Computed values

B3LYP gives a neutral W vacancy defect (VW) in WCl₄ in C2/m, monoclinic (calculated in a cell of 40 atoms) a net spin moment of the cell of 0.000 μB and a largest spin moment on one atom of 0.466 μB.

PBEsol0 predicts that neutral interstitial Ga (Gaᵢ) in Ga₃AlNP₃ in P3m1, trigonal (calculated in a cell of 32 atoms) (remark: doubtful) has a net spin moment of the cell of 0.500 μB and a largest spin moment on one atom of 0.150 μB.